MoOF4 adsorbed on a full inhibitor layer of acetylacetone (enol) (bound by Hacac → C5H7O2* + ½ H2; 3.3 per nm²) on Mo (110), bare (1.54 nm² supercell) was studied in r2SCAN+rVV10 (remark: not checked against measurements; the adsorbed precursor is ionized, so this holds only at about one per cell), where its molecular E_ads, negative for exothermic adsorption equals -1.36 eV.
Bis(ethylcyclopentadienyl)ruthenium adsorbed on a full inhibitor layer of thiophene (bound by thiophene → C4H4S*; 2.5 per nm²) on Ru (0001), bare (1.57 nm² supercell) was studied in optB88-vdW//r2SCAN+rVV10 (remark: not checked against measurements), where its molecular E_ads, negative for exothermic adsorption equals -1.14 eV.
Tetrakis(dimethylamido)hafnium adsorbed on a full inhibitor layer of bis(dimethylamino)dimethylsilane (bound by SiMe2(NMe2)2 → SiC4H12N* + C2H6N*; 1.3 per nm²), less one molecule per cell, on W (110), bare (1.48 nm² supercell) was studied in r2SCAN+rVV10 (remark: not checked against measurements), where its molecular E_ads, negative for exothermic adsorption equals -2.44 eV.
Hexamethyldisilazane adsorbed on non-crystalline Si3N4 with 4.3 surface NH2 and 4.3 surface NH per square nanometer (1.16 nm² supercell) was studied in r2SCAN+rVV10 (remark: not checked against measurements; one patch of a glass that a learned potential made; the slab has a lower form), where its molecular E_ads, negative for exothermic adsorption equals -0.81 eV.
(cyclopentadienyl)tris(dimethylamido)hafnium adsorbed on a full inhibitor layer of 1,3-dimethylimidazol-2-ylidene (bound by IMe + H* → C5H9N2*; 0.7 per nm²) on amorphous SiO2 with 4.1 OH/nm² (1.45 nm² supercell) was studied in optB88-vdW//r2SCAN+rVV10 (remark: not checked against measurements; one patch of a glass that a learned potential made; the slab has a lower form), where its molecular E_ads, negative for exothermic adsorption equals -0.89 eV.
H2 adsorbed on a full inhibitor layer of pyrrole (bound by pyrrole + OH* → C4H4N* + H2O; 2.7 per nm²) on amorphous Al2O3 with 7.2 OH/nm² (1.11 nm² supercell) was studied in optB88-vdW//r2SCAN+rVV10 (remark: r2SCAN+rVV10 missed its lab check on layers' densities and losses; one patch of a glass that a learned potential made; the slab has a lower form), where its molecular E_ads, negative for exothermic adsorption equals -0.13 eV.
(tert-butyl)phosphine adsorbed on amorphous HfO2 with 6.7 OH/nm² (1.19 nm² supercell) was studied in ωB97M-V//r2SCAN+rVV10 (remark: not checked against measurements; one patch of a glass that a learned potential made), where its molecular E_ads, negative for exothermic adsorption equals -1.07 eV.